Simulation summary

Compound	Case	Functional	Isotropic elastic dipole in charge state 0 (positive for lattice expansion) [eV]
indium phosphide	tungsten atom occupying an indium lattice site, in its lowest form at each charge	DD-r2SCAN	-4.3